DFT results

hexagonal ScInAl in P6̄m2, hexagonal, neutral In on the Al site (In_Al), periodic cell with 36 atoms by r²SCAN => average nearest-neighbor outward relaxation at the defect site 0.077 Å, largest atomic shift in the host crystal 0.081 Å
Mg₂Ni₃Si Laves phase, neutral Si on the Ni site (Si_Ni), periodic cell with 24 atoms by r²SCAN => average nearest-neighbor outward relaxation at the defect site 0.011 Å, largest atomic shift in the host crystal 0.131 Å
Au4In3Sn2Sb in P3m1, neutral In vacancy (site 1 of 3), 30-atom cell by r²SCAN => average nearest-neighbor outward relaxation at the defect site -0.029 Å, largest atomic shift in the host crystal 0.151 Å
monoclinic Y₄GaTeSe₂ in P2/m, monoclinic, neutral Ga on the Te site (Ga_Te), periodic cell with 32 atoms by r²SCAN => average nearest-neighbor outward relaxation at the defect site -0.162 Å, largest atomic shift in the host crystal 0.191 Å
LaY3Pd12 in P4/mmm, neutral La-on-Y antisite (site 1 of 2), 32-atom cell by r²SCAN => average nearest-neighbor outward relaxation at the defect site 0.030 Å, largest atomic shift in the host crystal 0.047 Å
tetragonal PtAl₈ in I4/mmm, tetragonal, neutral Al vacancy (V_Al) (next to 11 Al and 1 Pt), periodic cell with 27 atoms by r²SCAN => average nearest-neighbor outward relaxation at the defect site -0.026 Å, largest atomic shift in the host crystal 0.129 Å
orthorhombic Ti₃NTe in Cmcm, orthorhombic, neutral Ti vacancy (V_Ti) (site 1 of 2), periodic cell with 30 atoms by r²SCAN => average nearest-neighbor outward relaxation at the defect site 0.038 Å, largest atomic shift in the host crystal 0.114 Å
PdNi2S4 in I41/amd, neutral Ni vacancy, 28-atom cell by r²SCAN => average nearest-neighbor outward relaxation at the defect site 0.025 Å, largest atomic shift in the host crystal 0.051 Å
tetragonal HfTiCu₂Ge₄ in P4mm, tetragonal, neutral Ti vacancy (V_Ti), periodic cell with 32 atoms by r²SCAN => average nearest-neighbor outward relaxation at the defect site -0.029 Å, largest atomic shift in the host crystal 0.063 Å
cubic ZrCo₄Pd in F4̄3m, cubic, neutral Pd vacancy (V_Pd), periodic cell with 24 atoms by r²SCAN => average nearest-neighbor outward relaxation at the defect site 0.011 Å, largest atomic shift in the host crystal 0.048 Å
hexagonal SrNi₂Ge in P6₃/mmc, hexagonal, neutral Ge on the Ni site (Ge_Ni), periodic cell with 32 atoms by r²SCAN => average nearest-neighbor outward relaxation at the defect site 0.006 Å, largest atomic shift in the host crystal 0.211 Å
tetragonal IrPt in P4/nmm, tetragonal, neutral Ir vacancy (V_Ir), periodic cell with 32 atoms by r²SCAN => average nearest-neighbor outward relaxation at the defect site -0.051 Å, largest atomic shift in the host crystal 0.078 Å
Cu2ZnAlTe4 in I-42m, neutral Al vacancy, 32-atom cell by r²SCAN => average nearest-neighbor outward relaxation at the defect site -0.138 Å, largest atomic shift in the host crystal 0.139 Å
monoclinic CdHg₄Se₃Te₂ in Cm, monoclinic, neutral Te vacancy (V_Te) (next to 2 Cd and 2 Hg), periodic cell with 30 atoms by r²SCAN => average nearest-neighbor outward relaxation at the defect site -0.262 Å, largest atomic shift in the host crystal 2.321 Å
monoclinic Ga₃Al₃P₄As₂ in Cm, monoclinic, neutral P on the Al site (P_Al) (next to 1 As and 3 P), periodic cell with 36 atoms by r²SCAN => average nearest-neighbor outward relaxation at the defect site 0.053 Å, largest atomic shift in the host crystal 0.101 Å
triclinic InSb₃S₂Te₄ in P1, triclinic, neutral Sb vacancy (V_Sb) (site 2 of 3), periodic cell with 30 atoms by rVV10 => average nearest-neighbor outward relaxation at the defect site -0.050 Å, largest atomic shift in the host crystal 0.855 Å
monoclinic Ga₅Al₂As₅Sb₂ in Cm, monoclinic, neutral Sb vacancy (V_Sb) (next to 3 Al and 1 Ga), periodic cell with 42 atoms by r²SCAN => average nearest-neighbor outward relaxation at the defect site -0.275 Å, largest atomic shift in the host crystal 0.514 Å
TiVC in I-4m2, neutral C vacancy (next to 4 Ti and 2 V), 30-atom cell by r²SCAN => average nearest-neighbor outward relaxation at the defect site 0.018 Å, largest atomic shift in the host crystal 0.148 Å
tetragonal TiV₂Sb in P4₂/mmc, tetragonal, neutral vanadium on the Ti site, periodic cell with 32 atoms by r²SCAN => average nearest-neighbor outward relaxation at the defect site -0.075 Å, largest atomic shift in the host crystal 0.075 Å
orthorhombic Ga₇AlP₆As₂ in Cmm2, orthorhombic, neutral P vacancy (V_P) (site 3 of 3), periodic cell with 32 atoms by r²SCAN => average nearest-neighbor outward relaxation at the defect site -0.142 Å, largest atomic shift in the host crystal 0.525 Å
hexagonal Mg₂FeGa₃ in P6₃/mmc, hexagonal, neutral Mg on the Ga site (Mg_Ga), periodic cell with 36 atoms by r²SCAN => average nearest-neighbor outward relaxation at the defect site 0.031 Å, largest atomic shift in the host crystal 0.083 Å
rhombohedral LaFeAl₂O₆ in R3, rhombohedral, neutral Al vacancy (V_Al) (site 2 of 2), periodic cell with 40 atoms by r²SCAN (remark: not the ground state) => average nearest-neighbor outward relaxation at the defect site 0.169 Å, largest atomic shift in the host crystal 0.336 Å
La6Sn2Te3S in P-1, neutral La vacancy (next to 3 Sn and 3 Te), 36-atom cell by r²SCAN => average nearest-neighbor outward relaxation at the defect site -0.018 Å, largest atomic shift in the host crystal 0.078 Å
monoclinic In₄GaPSb₄ in Cm, monoclinic, neutral In vacancy (V_In) (site 1 of 4), periodic cell with 30 atoms by r²SCAN => average nearest-neighbor outward relaxation at the defect site -0.233 Å, largest atomic shift in the host crystal 0.455 Å